DFT results

Q: What does PBE give for cubic rubidium trifluorozincate?
A: The low-frequency dielectric constant is 8.9.

Q: What does r²SCAN give for a neutral Te vacancy (next to 3 Ti) in TiMoSe2Te2 (P3m1) (24-atom cell, from the pure elements) (remark: doubtful: it includes the strain energy of another functional's geometry)?
A: The defect formation enthalpy ΔHf is 0.53 eV.

Task: estimate the PBEsol result for the (100) surface plane of C2GeSi3 (I-4m2, #119) (8.2 Å thick film).
Answer: vacuum work function 4.47 eV

Q: What does PBE+D3(BJ) give for Ga4SeTe3 (P3m1, #156)?
A: The lattice constant a is 4.013 Å and the cell parameter along the c axis is 16.44 Å.

Task: estimate the PBE result for the (110) surface of BN (F-43m) (3.8 Å film).
Answer: electron affinity χ 5.75 eV
In the lab, BN (cubic, F-43m) shows an electron affinity of -0.3 eV.

Task: estimate the HSE06 result for a sheet of ScSbSe2Te (R3m) (3 layers) (remark: doubtful: the step to a band edge, which was taken from another method's bands, may not hold here).
Answer: calculated band gap 0.00 eV

Task: estimate the PBE+D3(BJ) result for a neutral Sb vacancy (site 3 of 4) in Bi2Sb4Se2Te7 (P1) (30-atom cell).
Answer: calculated max. energy gap near EF 0.232 eV and calculated E_gap (HOMO-LUMO) 0.000 eV

Task: estimate the PET-OMAD-S (machine-learned potential) result for C5Hf3Zr2 (R-3m, #166).
Answer: elastic stiffness constant C44 178.3 GPa

Q: What does r²SCAN give for CN2NbZr2 (Imm2, #44)?
A: The lattice constant a is 3.231 Å, the unit-cell parameter b is 4.564 Å, the cell parameter along the c axis is 9.691 Å, the density is 7.331 g/cm3, the mean nearest-neighbour (NN) spacing is 2.247 Å and the shortest interatomic contact is 2.200 Å.

Task: estimate the PBE result for AlIn3Sb4 (Pmm2, #25).
Answer: formation enthalpy -0.13 eV/atom

Task: estimate the PBE result for the N_O defect in α-aluminum(III) oxide (1/24 substitution).
Answer: substitutional energy 5.48 eV

Task: estimate the PBE result for the (10-11) surface of NbFe6Ge6 (P6/mmm) (3.8 Å film).
Answer: calculated band gap 0.00 eV